Simulation summary

Q: What does r2SCAN+rVV10 give for monoclinic NiBi6Br (space group Cm, No. 8)?
A: The formation energy is -0.1 eV per atom.

Q: What does r2SCAN give for trigonal TbAlGeTe (space group P3m1, No. 156) (remark: 4f moments left out)?
A: The magnetic moment is 0.0 μB per atom.

Task: estimate the r2SCAN result for rhombohedral NaZnF3 (space group R3c, No. 161).
Answer: largest coupling of a longitudinal thickness vibration 2.7 %, largest longitudinal piezoelectric strain coefficient 10.3 pC/N, largest longitudinal piezoelectric stress coefficient 0.48 C/m², largest transverse coefficient e31,f of a clamped film 0.56 C/m², largest longitudinal piezoelectric voltage coefficient 114.8 mV m/N and largest harvesting figure e31,f²/ε 3.8 GPa

Q: What does r2SCAN+rVV10 give for monoclinic LiSbO2 (space group C2/c, No. 15) (remark: without LO-TO splitting)?
A: The highest zone-center phonon is 614 cm⁻¹.

Task: estimate the r2SCAN result for orthorhombic SrMg4Ga (space group Cmcm, No. 63).
Answer: magnetic moment 0.0 μB per atom

Q: What does PBE give for hexagonal LiMg2N (space group P63/mmc, No. 194)?
A: The formation energy is -0.4 eV per atom.

Task: estimate the r2SCAN result for monoclinic BaTiSiO5 (space group Cc, No. 9).
Answer: volume 13 Å³ per atom

Task: estimate the r2SCAN+rVV10 result for trigonal BaCd2P2 (space group P-3m1, No. 164).
Answer: volume 25 Å³ per atom

Q: What does r2SCAN+rVV10 give for orthorhombic ordered NaI0.6Br0.4 (space group Immm, No. 71)?
A: The calculated band gap is 4.2 eV.

Q: What does r2SCAN give for PdGa2Al3 (space group I4cm)?
A: The width of the hyperbolic range of photon energy is 0.00 eV, the chroma C* is 2, the lightness L* is 86, the redness a* is 0.00, the yellowness b* is -2 and the least plasma energy over polarisations is 3.16 eV.

Q: What does r2SCAN+rVV10 give for LaBi2O3 (space group P-3m1)?
A: The magnetic moment is 0.0 μB per atom.

Task: estimate the DD-r2SCANH with spin-orbit coupling result for tetragonal Zn2SbI (space group P-4m2, No. 115).
Answer: excess of the least direct gap over the band gap by DD-r2SCANH 0.00 eV

Task: estimate the r2SCAN result for K3CaIrH6 (space group P312).
Answer: density 1.89 g/cm³, energy above competing phases 102 meV/atom, cohesive energy 2.74 eV/atom and states at Fermi level 0.20 per eV per atom

Q: What does r2SCAN+D4 give for 1T-TiS2 (space group P-3m1)?
A: The density is 3.18 g/cm³ and the energy above competing phases is -28 meV/atom.
In experiments on it, the density is 3.22 g/cm³ (approximate).

Task: estimate the r2SCAN result for rhombohedral Lu2TeS2 (space group R-3m, No. 166) (remark: without LO-TO splitting).
Answer: highest zone-center phonon 258 cm⁻¹

Q: What does r2SCAN give for LaRu4Ir4Ga8 (space group I4/mmm)?
A: The magnetic moment is 0.0 μB per atom.

Q: What does r2SCAN+rVV10 give for orthorhombic CoSCl (space group Pmmn, No. 59)?
A: The density is 3.97 g/cm³, the energy above competing phases is 83 meV/atom and the cohesive energy is 3.83 eV/atom.

Task: estimate the HSE06 result for rhombohedral LiMg4Sb3 (space group R-3m, No. 166).
Answer: calculated least direct gap 1.76 eV

Task: estimate the rev-vdW-DF2 result for Hf2SbTe (space group P-6m2).
Answer: magnetic moment 0.0 μB per atom

Task: estimate the r2SCAN result for tetragonal Pd3Ag5Cd8 (space group P4/mmm, No. 123).
Answer: share of sunlight that a flat surface absorbs 19 %, plasmonic quality −ε1/ε2 at 633 nm 3.28, reflectance at 633 nm 85 %, transmittance of daylight through a film 10 nm thick 49 %, contrast of the reflectance between polarisations at 633 nm 4 points and ratio of the second-greatest to the greatest of the three principal plasma energies 1

Q: What does r2SCAN give for orthorhombic GaSiP3 (space group Pnma, No. 62)?
A: The magnetic moment is 0.0 μB per atom.

Task: estimate the PBE result for Mg2CoH6 (space group Fm-3m).
Answer: density 2.90 g/cm³, energy above competing phases 30 meV/atom, cohesive energy 2.61 eV/atom and states at Fermi level 0.25 per eV per atom

Task: estimate the r2SCAN, of the electrons alone result for RbTlS (space group P3m1).
Answer: refractive index 2.247

Q: What does r2SCAN+rVV10 give for monoclinic Be2B3P7O24 (space group P2, No. 3)?
A: The formation energy is -2.5 eV per atom.